First-principles data

| Compound | Symmetry | Theory | Calculated onset above band gap [eV] | Onset of direct absorption at 10 per μm [eV] | Direct absorption at 589 nm [per μm] | Efficiency of an ideal solar cell 0.5 μm thick by direct absorption [%] |
|---|---|---|---|---|---|---|
| Ag3PTe4 | No. 31 | r²SCAN+rVV10 shifted to the HSE06 gap | 0.05 | 1.49 | 21 | 19.4 |
| K3CeV2O8 | No. 164 | r²SCAN+U shifted to the HSE06 gap | 3.08 | 5.91 | 0.00 | 1.1 |